Computed values

Within r2SCAN-L, As substituting for S in AuCu2GaS4 (space group I-42m) (1 in 16) is found to have a mean density of states in a window of roughly ±0.4 eV centred on EF of 0.575 states/eV per atom.